{"formula": "rhombohedral intermetallic Fe₄CoAl₂(112̄0) surface", "sg": "R3̄m, No. 166", "xc": "r2SCAN meta-GGA", "surface energy [J/m²]": 2.2}